DFT results

When the aqueous oxidation of the Cd-Te bond of Cd(OH)(H2O)2-TeH (a cluster model of CdTe) by H2O2 (3 further explicit waters, etchant at 1 mol/L, multistep oxidation) is calculated with PBE0-D3(BJ)/SMD//B3LYP-D4 (remark: this method missed its lab check; a structure keeps a stray imaginary mode; includes the metal's uptake of water; the metal may hold too few waters), the Gibbs energy of the sixth intermediate relative to the separated reactants (with the bond whole and a new group other than water on the metal after the oxidant has split, 25 °C) is -186.3 kJ/mol, the Gibbs energy of the seventh transition state relative to the separated reactants (Cd-O forms and Cd-Te breaks, 25 °C) is -150.9 kJ/mol and the free energy of the product complex with respect to the isolated reactants at 25 °C is -164.4 kJ/mol. When the reaction of the silicon oxynitride model cluster Si(OSiH3)(NH2)2-NHSiH3 with H3PO4 and H3O⁺ in water to break the Si–N bond (3 further explicit waters, etchant at 1 mol/L, its parts already together, associative path) is calculated with r2SCAN-D4/SMD//B3LYP-D4 (remark: this method missed its lab check), the Gibbs free energy change ΔG from the free reactants to the 6th intermediate (adduct) at 25 °C is -107.0 kJ/mol, the Gibbs free energy of the Si–N-cleavage TS7 relative to the free reactants at 25 °C is -71.7 kJ/mol and the free energy of the product complex with respect to the isolated reactants at 25 °C is -125.2 kJ/mol.